DFT results

| compound | symmetry | system | method | remark | result |
|---|---|---|---|---|---|
| Cu_Ru at the Σ5(210)[001] STGB in RuAl (CsCl structure) | - | segregant areal density 2.51 nm^-2 | LAK + Landauer transport | the same calculation in r2SCAN missed its lab check on pure metals' clean boundaries; the solute hardly binds there; the solute's site lies off the boundary plane; may not be converged | specific resistance added to the clean boundary's 0.080 fΩ m²; specific resistance 2.03 fΩ m²; mean electron reflection probability 73.0 %; Landauer conductance per area 0.3598 ×10¹⁵ S/m² |
| 4H-SiC | - | vanadium substitutional on silicon next to the carbon vacancy, on the hexagonal C and hexagonal Si sites, magnetic moment 1 μB in the +2 charge state and 2 μB in the +1 state, metastable configuration at charge +2 | DD-r2SCAN | - | mass-weighted displacement ΔQ between the charge states (+2/+1) 1.00 amu^½ Å; largest displacement of an atom between the charge states (+2/+1) 0.10 Å |
| hydroxylated β-Ga2O3(010), with 5.8 terminal OH and 5.8 bridging OH per nm² | - | surface Ga atom (bonded to 5 O, and to F of the adsorbate; 1.9 Å below the adsorbate-free surface's top heavy atom; Ga-O 1.88 to 2.12 Å, Ga-adsorbate F 2.06 Å) beside intact adsorbed MoF6, coverage 0.73 per nm² | r2SCAN on r2SCAN+rVV10 geometries | at best metastable, as a reacted form is lower; a bond of the surface opens | Bader charge of Ga (ground state) 2.02 e; Bader charge of Ga (with the core hole, counting its charge) 2.44 e |
| N₂O adsorbed on the (110) face of molybdenum with an existing adlayer of 2.3 EtCp/nm² | - | surface cell area 1.75 nm² | r2SCAN+rVV10//rev-vdW-DF2 | the same calculation in rev-vdW-DF2 missed its lab check on clean surfaces; an adsorbed state may be short-lived; it may split as it lands | adsorption energy (negative if bound) -3.45 eV |
| Al₄Sb₃As | P4̄3m | boron substitutional on arsenic (B_As), alloy with ordered site occupancies | r2SCAN+rVV10 | the spin is unsure | unpaired electrons (charge 0) 2; unpaired electrons (charge -1) 1; unpaired electrons (charge -2) 0.0; local moment on the B atom (charge 0, in its PAW sphere) 0.10 μB; local moment on the B atom (charge -1, in its PAW sphere) 0.04 μB |
| amorphous In-Ga-Zn oxide (In:Ga:Zn = 1:1:2) | - | 18 In atoms, defect-free, quenched sample 7 | r2SCAN | not checked against measurements; a learned potential made the glass | mean initial-state In 1s binding-energy shift (of the 6 bonded to 5 O, relative to the mean of all) 0.16 eV; mean initial-state In 1s binding-energy shift (of the 11 bonded to 6 O, relative to the mean of all) -0.12 eV |
| amorphous In-Ga-Zn oxide (In:Ga:Zn = 1:2:1) | - | O atom (bonded to 2 Ga and 1 Zn; 2.81 Å from the defect) at interstitial H (charge -1; as H on metal; nearest metals Zn at 1.6 Å, Ga at 1.9 Å, Ga at 3.0 Å, Ga at 3.1 Å and Ga at 3.2 Å) | LAK on r2SCAN geometries | such values missed their lab check; a learned potential made the glass; usually not the lowest form at this charge | quadrupole coupling C_Q of ¹⁷O 4.68 MHz |
| the reaction Al(C2H5)2Cl* → Al(C2H5)2* + Cl* on η2-CuAl(001) | - | - | non-spin-polarized r2SCAN+rVV10//rev-vdW-DF2 | the same calculation in rev-vdW-DF2 missed its lab check; these minima needn't be the lowest | forward barrier from the local minimum just before the transition state 0.736 eV; reverse barrier from the local minimum just after the transition state 0.155 eV |
| bare monoclinic HfO2(001) | - | ordered monolayer of the thiol C6HF5S (R-SH → RS* + H*, R = pentafluorophenyl, H* on a surface anion), 3.79 molecules per nm², 2 per cell | BEEF-vdW on rev-vdW-DF2 geometries | this kind of calculation missed its lab check; such changes were mostly too negative; the surface may rebuild to a lower form | change in work function on coating (the step in the vacuum level, with no band bending) 0.65 eV |
| low-cristobalite SiO₂ (101) facet terminated by single silanols at 4.9/nm² | - | C atom (in C6H16HfN2O; bonded to 3 H and C; one of 2 alike) of the adsorbed product of the step O-Hf(NEtMe)3* + O → O-HfO(NEtMe)2* + NEtMe (earlier: Hf(NEtMe)4 binds at O-H and loses NEtMe as HNEtMe), adsorbed at a surface density of 0.61 × 10¹⁴ per cm² | r2SCAN ΔSCF on r2SCAN+rVV10 geometries | its lab check passed, but had no case like this; the product may have lower forms | core-level C 1s binding energy (from the vacuum level of the adsorbate-free surface, calibrated to one measured line) 290.28 eV |
| Ti_4 cluster on the clean NiAl(110) surface | - | most favorable adsorption geometry found, cluster unreacted with the surface | r2SCAN+rVV10 | this method missed its lab check | binding energy per atom against isolated adatoms (positive if bound) 0.27 eV; energy to detach one atom as an isolated adatom 0.52 eV; energy per atom relative to the bulk metal 0.70 eV; binding energy per atom against free atoms (positive if bound) 4.17 eV; energy to split into adsorbed clusters of 2 and 2 atoms 1.15 eV |
| β-Si₃N₄ | P6₃/m | carbon substitutional on nitrogen next to a magnesium substitutional on silicon (C_N–Mg_Si), charge 0, spin 1/2, on the N site with 3 Si at a mean 1.73 Å, about C1 symmetry, nucleus: N with 3 Si at 1.73 to 1.74 Å, 2.75 Å from the atom with the most spin | r2SCAN on HSE06 geometries | in a test radical the isotropic part was over 25% off the all-electron value | isotropic ¹⁴N hyperfine coupling a 10.9 MHz; axial ¹⁴N hyperfine coupling b (A∥ = a + 2b) 3.16 MHz |
| hydroxylated α-Al₂O₃(0001) with a bridging OH density of 15.3 nm⁻² | - | band of the antisymmetric Al-C stretch of CH3 bonded to Al (the lower in wavenumber of 2 such; 2 modes per cell) at the reacting site after the step O-SiMe3* + Al2Me6 → O-Al2Me5* + SiMe4 (earlier: SiMe3(NMe2) binds at O-H and loses NMe2 as HNMe2), cell area 1.4 nm² | r2SCAN+rVV10 | the product may have lower forms; less sure, as it couples to atoms that were held | share of the named motion in the band 31 % |
| GaN(101̄0) with NH₂ on every surface Ga and H on every surface N, one per atom | - | reaction N-H* + Ga(NMe2)3 → N-Ga(NMe2)2* + HNMe2 (first ligand exchange), 0.99 nm² surface cell | r2SCAN+rVV10 | - | zero-point correction to the activation barrier (from the adsorbed state) -0.12 eV; zero-point correction to the transition-state energy (relative to the separated reactants) -0.09 eV; zero-point correction to the adsorption energy before reaction 0.04 eV; zero-point correction to the reaction energy (from the separated reactants to the separated products) 0.04 eV |
| a-SiC:H (42 at.% H, Si₄₀C₄₄H₆₀) | - | reaction Si-C + CH3OH → Si-OCH3 + H-C of one molecule with one Si-C bond, at one 1.88 Å bond picked as typical, with the attacked Si bonded to 3 C and 1 Si, and the leaving C to 2 H and 2 Si at angles of 101°, 113° and 116° to the bond | r2SCAN+rVV10 | the glass is a bond-switching model | zero-point correction to the energy of the molecule beside the bond before it reacts (relative to the free gas and the empty glass) 0.07 eV; zero-point correction to the transition-state energy (relative to the free gas and the empty glass) -0.04 eV; zero-point correction to the reaction energy (from the free gas and the empty glass) 0.11 eV |
| Ru(0001), with a quarter layer of O in hcp hollows (2×2) | - | band of the C-H stretch of CH bonded to two C and Ru (10 modes per cell) at the reacting site after the step RuCp2 → Ru(C5H5)* + C5H5*, cell area 1.0 nm² | PBEsol | the product may have lower forms | mean length of the stretching bonds 1.093 Å |
| bare Pt(111) slab | - | Cl atom (bonded to 3 Pt of the surface) of reacted HCl (split into Cl (on Pt) and H (on Pt)), adsorbed at a surface density of 0.94 × 10¹⁴ per cm² | r2SCAN+rVV10 | other products may be lower | shortest bond length Cl-Pt (to the surface) 2.46 Å; longest bond length Cl-Pt (to the surface) 2.47 Å; height above the adsorbate-free surface's top heavy atom 1.8 Å |
| RhSi | Pnma | V_Rh–I complex, I with 5 Rh and 5 Si neighbors, one Si leaving its site to form the antisite Si_Rh | r2SCAN | - | Bader charge of I 0.08 e; Bader volume of I 19.7 Å³ |
| otherwise passivated Si(110):H surface | - | reaction GeCl3* + H* → GeCl2* + HCl(g) (elimination from an adsorbed fragment; the group's Cl leaves with the other site's H, and its Ge atom bonds to that site) at two bonded surface atoms (Ge-GeCl3 and Ge-H), 1.25 nm² supercell | HSE06-D3(BJ)//r2SCAN+rVV10 with a ωB97M-V cluster correction | not checked against measurements; the saddle may be that of another motion | activation barrier 2.19 eV; reverse barrier (from the adsorbed products) 0.18 eV; overall barrier (largest rise from any state to a later one, desorption included) 2.24 eV |
| cyclo[CH2CH2CH2CH2CH2CH2] adsorbed on Ir(100) | - | - | rev-vdW-DF2 | - | zero-point energy change on adsorption -0.1 eV; net Bader charge on the adsorbate 0.11 e; work function change on adsorption (one adsorbate per 1.19 nm²) -0.83 eV; highest harmonic wavenumber of the adsorbate 2973 cm-1 |
| bare tungsten (110) substrate | - | band of the symmetric W-O stretch of O bonded to Mo and three W (one mode per cell) at the reacting site after the step MoO2Cl* → MoO2* + Cl* (earlier: MoO2Cl2 dissociates at its bond to Cl), cell area 1.1 nm² | rev-vdW-DF2 | other bonds also changed, which the equation doesn't show; the product may have lower forms | mean length of the stretching bonds 2.159 Å |
| CH₃N(CH₂)CH₂* → CH₃N(CH)CH₂* + H* on the Al-terminated Ni₂Al₃(101̄1) surface | - | - | harmonic transition-state theory on optB88-vdW//rev-vdW-DF2 | the same calculation in rev-vdW-DF2 missed its lab check on barriers | log10 of the forward rate constant in s⁻¹ (200 °C) 2.0; log10 of the forward rate constant in s⁻¹ (300 °C) 4.2; log10 of the forward rate constant in s⁻¹ (400 °C) 5.7; log10 of the backward rate constant in s⁻¹ (300 °C, per site at unit coverages) 5.0 |
| wurtzite AlN | P63mc | Be on Al's site next to Y on Al's site, charge 0, spin 1/2, about C1 symmetry, nucleus: Al with 4 N at 1.84 to 1.94 Å, 1.94 Å from the atom with the most spin | PBEsol on HSE06 geometries | the isotropic part lacks core polarization | isotropic ²⁷Al hyperfine coupling a -14.0 MHz; axial ²⁷Al hyperfine coupling b (A∥ = a + 2b) 0.67 MHz |
| the gas-phase protolysis PtCl2(CO)2 + H2O2 → Pt(OOH)Cl(CO)2 + HCl | - | - | transition-state theory with Eckart tunneling on r2SCAN-D4//ωB97X-D3(BJ) | the same calculation in ωB97M-V missed its lab check on rates | log10 of the rate constant in cm³ molecule⁻¹ s⁻¹ (100 °C, high-pressure limit) -22.9; log10 of the rate constant in cm³ molecule⁻¹ s⁻¹ (200 °C, high-pressure limit) -21.2; log10 of the rate constant in cm³ molecule⁻¹ s⁻¹ (300 °C, high-pressure limit) -20.0; log10 of the rate constant in cm³ molecule⁻¹ s⁻¹ (400 °C, high-pressure limit) -19.2 |